[r²SCAN+rVV10] PtTeSe (space group P3m1): orbital-resolved DOS at EF for Pt 5d (eV⁻¹ per Pt atom) = 0.27, orbital-resolved DOS at EF for Te 5s (eV⁻¹ per Te atom) = 0.022, orbital-resolved DOS at EF for Te 5p (eV⁻¹ per Te atom) = 0.32, orbital-resolved DOS at EF for Se 4p (eV⁻¹ per Se atom) = 0.22
[r2SCAN] Cr5FeRh6 intermetallic (space group #71): orbital-resolved DOS at EF for Cr 3d (eV⁻¹ per Cr atom) = 0.89, orbital-resolved DOS at EF for Fe 3d (eV⁻¹ per Fe atom) = 0.90, orbital-resolved DOS at EF for Rh 4d (eV⁻¹ per Rh atom) = 0.66